Q: What does r2SCAN on r2SCAN+rVV10 geometries give for an N atom (bonded to 2 C, and to Ru of the surface) of intact adsorbed pyridine on bare Ru(0001) (coverage 0.99 per nm²)?
A: The net Bader charge of the nitrogen atom in the ground state is -1.20 e, the N Bader charge (core-hole state, incl. hole charge) is -1.19 e and the screening electrons gained by the adsorbate with the core hole (Bader count, which overstates charge transfer) is 0.85.

Task: estimate the ωB97M-V/C-PCM//B3LYP-D4 result for the hydrolysis of the Si–H bond of SiH2F-H in water (associative pathway in pure water, 3 extra explicit H2O) (remark: this method missed its lab check; the change with temperature is unreliable).
Answer: log10(k_Eyring/s⁻¹) per bond at 80 °C in pure water 0.1 and log10(k_Eyring/s⁻¹) per bond at 160 °C in pure water 1.3